DFT results

When Sc<sub>2</sub>NiPdSb<sub>2</sub> (space group P-4m2) is calculated with vdW-DF2 (remark: doubtful: it includes the strain energy of another functional's geometry), the ΔE<sub>mix</sub> vs. F-43m ScNiSb and F-43m ScPdSb is 7.537 meV atom⁻¹.